Computed values

r2SCAN+D3(BJ) gives nitronium nitrate (dinitrogen pentoxide) [P63/mmc, No. 194] a conduction-band effective mass of 7.07 m_e.
r2SCAN+D3(BJ) gives C10H6O6 [C2/c, No. 15] a conduction-band effective mass of 3.37 m_e.
DFT-HSE06 predicts that LaTaN2O [Fmmm, No. 69] (+1.5% biaxial strain in the (001) plane) (remark: doubtful) has a conduction-band effective mass of 0.36 m_e.
DFT (LDA) gives Pb3Sb2O8 [C2/m, No. 12] (+3% biaxial strain in the (001) plane) a conduction-band effective mass of 0.35 m_e.
BEEF-vdW predicts that C34H44 [P-1, No. 2] (at 0.5 GPa) has a conduction-band effective mass of 4.70 m_e.
DFT-r2SCAN gives ordered Cd0.25Hg0.75S [P-43m, No. 215] (remark: doubtful: the gap is so narrow that the bands may be inverted) a conduction-band effective mass of 0.03 m_e.
DFT-HSE06 predicts that AlGeNO2 [Imma, No. 74] has a conduction-band effective mass of 0.23 m_e.
DFT-PBEsol predicts that ecandrewsite (zinc metatitanate) (+1% biaxial strain in the (0001) plane) (remark: doubtful) has a conduction-band effective mass of 3.19 m_e.
DFT-r2SCAN gives NaCuMnSe2 [Cm, No. 8] (+0.8% biaxial strain in the (001) plane) a conduction-band effective mass of 0.20 m_e.
WC gives Li2CaNb2O7 [I4/mmm] a conduction-band effective mass of 0.40 m_e.
MS2 predicts that ordered Mo0.75W0.25Te2 [Imm2, No. 44] (remark: doubtful) has a conduction-band effective mass of 0.50 m_e.
DFT (LDA) predicts that MgNa2SnSe4 [I-4, No. 82] has a conduction-band effective mass of 0.23 m_e.
rVV10 gives Ge3H12AlN [R3m, No. 160] (remark: doubtful) a conduction-band effective mass of 0.72 m_e.
DFT-r2SCAN predicts that RbScSSe [R3m, No. 160] has a conduction-band effective mass of 0.68 m_e.
PBEsol+D3 predicts that alpha-As2Te3 [C2/m] (remark: doubtful) has a conduction-band effective mass of 0.12 m_e. Experimentally, As2Te3 (C2/m) has an electron mass of 0.36 m_e (300 K).
PBEsol+D4 predicts that Cs2AuH5 [I4mm, No. 107] (-2% biaxial strain in the (001) plane) has a conduction-band effective mass of 0.67 m_e.
DFT-PBEsol gives Na3CaYTe4 [P-43m, No. 215] a conduction-band effective mass of 0.88 m_e.
DFT-PBEsol gives InCuPbS3 [Ama2, No. 40] a conduction-band effective mass of 0.29 m_e.
DFT (LDA) predicts that AlPSe [P21/m, No. 11] has a conduction-band effective mass of 0.33 m_e.
DFT-HSE06 predicts that Al6Si5 [R-3c, No. 167] (+2% uniaxial strain along [0001], other dimensions held) has a conduction-band effective mass of 0.23 m_e.
DFT-PBEsol predicts that CuFeBr2I2 [P1, No. 1] (-1% biaxial strain in the (001) plane) has a conduction-band effective mass of 3.88 m_e.
r2SCAN+D4 predicts that C3Cl3N3 [C2/c] (at 8 GPa) has a conduction-band effective mass of 2.61 m_e.
DFT-r2SCAN predicts that ordered Mg0.75Zn0.25S [P-43m, No. 215] has a conduction-band effective mass of 0.26 m_e.
TASK gives LiNbO2 [P63/mmc] a conduction-band effective mass of 1.50 m_e.
DFT (LDA) predicts that TlNbOBr4 [C2] (+1.6% biaxial strain in the (010) plane) has a conduction-band effective mass of 0.75 m_e.
r2SCAN+D3(BJ) gives Al2SeSCl2 [Pm] (-2.4% uniaxial strain along [010]) a conduction-band effective mass of 0.47 m_e.
DFT-PBEsol gives Ba2Ag2S2Se [C2/m, No. 12] (remark: doubtful) a conduction-band effective mass of 0.26 m_e.
DFT-PBEsol gives Sc3Ga2Al3As8 [Cmm2, No. 35] a conduction-band effective mass of 0.24 m_e.
DFT (LDA) gives YAgSe2 [C2/m] (on the lattice of YAgS2) a conduction-band effective mass of 0.94 m_e.
r2SCAN+D3(BJ) predicts that C10H18Br2N4S2Sn [P-1] (+1.2% uniaxial strain along [010]) (remark: doubtful: the cells may differ in a second way, such as a distortion that only some of them made, so their differences needn't come from the stated change) has a conduction-band effective mass of 2.49 m_e.
r2SCAN+D3(BJ)-ATM predicts that Rb2TeSeS4 [P1, No. 1] (-1.2% uniaxial strain along [001]) has a conduction-band effective mass of 0.87 m_e.
DFT-r2SCAN predicts that Ba2AlNbO6 (barium aluminum niobate) [Fm-3m, No. 225] (remark: doubtful) has a conduction-band effective mass of 1.07 m_e.